Calculated properties

δ-TaN in Fm-3m by MS2 (remark: doubtful) -> mean Fermi velocity 9.784 10⁵ m/s
Heusler FeCo2Ge in Fm-3m by PW91 -> mean Fermi velocity 2.874 10⁵ m/s, largest spin moment on one atom 2.872 μB
hcp Rh in P63/mmc, +1% uniaxial strain along [0001], other dimensions held by revPBE (remark: doubtful) -> mean Fermi velocity 3.649 10⁵ m/s
Ag1 Au1 Li1 Sn1 in F-43m by r²SCAN+D3(BJ) (remark: doubtful) -> mean Fermi velocity 12.08 10⁵ m/s
germanium (Ge) in P6<sub>3</sub>/mmc by rev-vdW-DF2 (remark: doubtful) -> mean Fermi velocity 12.87 10⁵ m/s
NiCu in P-6m2 by GGA-PBEsol -> mean Fermi velocity 3.566 10⁵ m/s, energy relative to the P4/nmm structure 11.08 meV/atom
L12 trinickel silicide, pressure: 5 GPa by GGA-PBEsol -> mean Fermi velocity 1.700 10⁵ m/s, Drude plasma energy (mean over directions) 1.876 eV, resistivity times mean free path, ρλ (mean over directions) 24.02 10⁻¹⁶ Ω m²
Eu2SeTe in P4/mmm by GGA-PBEsol -> mean Fermi velocity 1.446 10⁵ m/s, largest spin moment on one atom 6.589 μB
Cd1 S2 Sn1 in P4mm, pressure: 2 GPa by revTPSS -> mean Fermi velocity 4.246 10⁵ m/s
ZrMoN2 in P-3m1 by r²SCAN -> mean Fermi velocity 3.430 10⁵ m/s
hcp Mg in P63/mmc by DFT-LDA -> mean Fermi velocity 10.04 10⁵ m/s
Ge1 Si1 Ti2 in P-6m2, biaxially strained by +2% in the (11-20) plane by DFT-LDA -> mean Fermi velocity 2.689 10⁵ m/s, energy relative to the unstrained cell 5.311 meV/atom, mean in-plane stress, positive in tension 2.863 GPa
CsCl-type HfCo, pressure: 12 GPa by DFT-LDA (remark: not the ground state) -> mean Fermi velocity 4.292 10⁵ m/s
indium monobismuthide (InBi) in Pmmn, -3% biaxial (001) strain at constant perpendicular cell length by RPBE+D3 (remark: doubtful) -> mean Fermi velocity 10.57 10⁵ m/s
Be1 Co2 Ti1 in Fm-3m by GGA-PBE -> mean Fermi velocity 3.326 10⁵ m/s
NbP in P63mc by PW91 -> mean Fermi velocity 2.554 10⁵ m/s